First-principles data

K₂As₃ (space group No. 69), neutral v_As (site 1 of 2), simulation box of 30 atoms by vdW-DF-cx → net μ_spin per cell 1 Bohr magnetons, largest local magnetic moment (spin contribution) 0.260 Bohr magnetons
TaNbRu₅Co (space group No. 123) by LDA → N(E) within ~0.4 eV of EF 1.132 states/eV per atom
PdNi4Cu3 (space group P2/c), In substituting for Pd, 1 in 4 by r2SCAN → N(E) within ~0.4 eV of EF 0.854 states/eV per atom, net μ_spin per cell 9.629 Bohr magnetons, largest local magnetic moment (spin contribution) 0.712 Bohr magnetons
BaNbP2O8 (space group P-3m1), Si substituting for P, 1 in 6 by PBEsol → N(E) within ~0.4 eV of EF 0.332 states/eV per atom
TbScGe(001) surface (space group No. 139), 7.7 Å thick by HSE12s (remark: doubtful: it includes the strain energy of another functional's geometry) → surface energy σ 0.95 J/m²
CmCl₃(10-10) surface (space group No. 176), 6.4 Å thick by PBEsol → CBM depth below vacuum 4.90 eV
KNaMg2P2 (space group P4mm), neutral Mg interstitial, 24-atom cell, from the pure elements by LDA (remark: doubtful: it includes the strain energy of another functional's geometry) → energy of formation 2.20 eV
LuCo₂Ge₂ (space group No. 139) by r2SCAN → N(E) within ~0.4 eV of EF 0.550 states/eV per atom